r2SCAN+U shifted to the HSE06 gap predicts that Nb₃W(PO₄)₆ [R3, #146] has a theoretical onset above band gap of 0.06 eV, an onset of direct absorption at 10 per μm of 3.61 eV, a direct absorption at 589 nm of 0.00 per μm and an efficiency of an ideal solar cell 0.5 μm thick by direct absorption of 11.5 %.

r2SCAN+rVV10 shifted to the HSE06 gap gives Ag₂MgCl₆ [P2₁/c, #14] a theoretical onset above band gap of 0.00 eV, an onset of direct absorption at 10 per μm of 1.41 eV, a direct absorption at 589 nm of 34 per μm and an efficiency of an ideal solar cell 0.5 μm thick by direct absorption of 33.5 %.

r2SCAN shifted to the HSE06 gap with spin–orbit coupling predicts that Na₂YBiS₄ [P2/m, #10] has a theoretical onset above band gap of 0.19 eV, an onset of direct absorption at 10 per μm of 2.81 eV, a direct absorption at 589 nm of 0.00 per μm and an efficiency of an ideal solar cell 0.5 μm thick by direct absorption of 12.9 %.

r2SCAN shifted to the HSE06 gap predicts that Ca6CrN5 [P63/mcm] has a theoretical onset above band gap of 0.00 eV, an onset of direct absorption at 10 per μm of 2.82 eV, a direct absorption at 589 nm of 5.0 per μm and an efficiency of an ideal solar cell 0.5 μm thick by direct absorption of 19.5 %.

r2SCAN+U shifted to the HSE06 gap gives TlBi2MnO6 [P1] a theoretical onset above band gap of 0.11 eV, an onset of direct absorption at 10 per μm of 3.42 eV, a direct absorption at 589 nm of 0.00 per μm and an efficiency of an ideal solar cell 0.5 μm thick by direct absorption of 13.4 %.

r2SCAN+U shifted to the HSE06 gap gives Mn₅Ti(PO₄)₆ [P1, #1] a theoretical onset above band gap of 0.15 eV, an onset of direct absorption at 10 per μm of 2.27 eV, a direct absorption at 589 nm of 3.7 per μm and an efficiency of an ideal solar cell 0.5 μm thick by direct absorption of 20.2 %.

r2SCAN shifted to the HSE06 gap with spin–orbit coupling predicts that Zn₃I₂Cl₄ [P-4m2, #115] has a theoretical onset above band gap of 0.81 eV, an onset of direct absorption at 10 per μm of 5.07 eV, a direct absorption at 589 nm of 0.00 per μm and an efficiency of an ideal solar cell 0.5 μm thick by direct absorption of 3.0 %.

r2SCAN+rVV10 shifted to the HSE06 gap gives Na2SmAcTe4 [P2/m] (remark: 4f levels left out) a theoretical onset above band gap of 0.70 eV, an onset of direct absorption at 10 per μm of 2.82 eV, a direct absorption at 589 nm of 0.044 per μm and an efficiency of an ideal solar cell 0.5 μm thick by direct absorption of 7.9 %.

r2SCAN+U shifted to the HSE06 gap gives Mn₃Cr₃V₂O₁₆ [P1, #1] a theoretical onset above band gap of 0.05 eV, an onset of direct absorption at 10 per μm of 2.13 eV and an efficiency of an ideal solar cell 0.5 μm thick by direct absorption of 22.3 %.

r2SCAN shifted to the HSE06 gap gives Ba2NbO3N [Immm] a theoretical onset above band gap of 0.01 eV, an onset of direct absorption at 10 per μm of 3.30 eV, a direct absorption at 589 nm of 1.4 per μm and an efficiency of an ideal solar cell 0.5 μm thick by direct absorption of 28.4 %.

r2SCAN shifted to the HSE06 gap predicts that Nd₂US₅ [Pnma, #62] (remark: 4f levels left out) has a theoretical onset above band gap of 0.17 eV, an onset of direct absorption at 10 per μm of 3.43 eV, a direct absorption at 589 nm of 2.0 per μm and an efficiency of an ideal solar cell 0.5 μm thick by direct absorption of 26.1 %.

r2SCAN shifted to the HSE06 gap gives Ba3SrSn4O12 [Pmmm] a theoretical onset above band gap of 0.60 eV, an onset of direct absorption at 10 per μm of 5.47 eV, a direct absorption at 589 nm of 0.00 per μm and an efficiency of an ideal solar cell 0.5 μm thick by direct absorption of 2.1 %.